Calculated properties

- a-Al2O3 on a-InGaZnO4, O atom (bonded to 1 Ga at 1.92 Å, 2 Zn at 1.99 to 2.17 Å and 1 In at 2.29 Å; 2.4 Å from the defect's centre; 5.0 Å into the amorphous InGaZnO4 from the interface) at an O vacancy (charge +2; 6.4 Å into the amorphous InGaZnO4 from the interface) in a stack: HSE06 (remark: one small model of the interface; includes a wider rearrangement of the stack; atoms move off their sites; the defect has rebonded away from its first site) IAO atomic charge of oxygen in the electronic ground state -1.03 e
- the reaction CHC(O)CF2O* → CHC(O)CFO* + F* on Cu(111): harmonic transition-state theory on RPBE//rev-vdW-DF2 log10(k_f/s⁻¹) at 200 °C 10.8, log10(k_f/s⁻¹) at 300 °C 11.2, log10(k_f/s⁻¹) at 400 °C 11.4, log10(k_rev/s⁻¹) at 300 °C, per site at unit coverages 1.4
- decomposition of Al(CH3)2Cl* to Al(CH3)2* + Cl* on the Al/Ni termination of NiAl(110) in the presence of preadsorbed aluminum (12.8 atoms/nm²), 0.94 nm² surface supercell: optB88-vdW//rev-vdW-DF2 (remark: the same calculation in rev-vdW-DF2 missed its lab check on clean surfaces' barriers; further bonds break past the saddle) reaction barrier measured from the adsorbed reactant 0.37 eV, E_a,app (from the gas-phase reactant) -0.90 eV, ΔE_a,app (covered − clean), with gas-phase reference states 0.04 eV
- alpha-quartz SiO2, point defect Br_O, net magnetization 1 μB (q = 0), 0 μB (q = -1): r2SCAN (remark: such values missed their lab check) structural relaxation energy of the q = 0 state from the atomic positions of the q = -1 state 2.51 eV, S (q = 0, from the q = -1 geometry) 100, 1D effective phonon energy ħΩ, charge 0, 0/-1 CCD 22 meV, structural relaxation energy of the q = -1 state from the atomic positions of the q = 0 state 1.76 eV, S (q = -1, from the q = 0 geometry) 58, 1D effective phonon energy ħΩ, charge -1, 0/-1 CCD 26 meV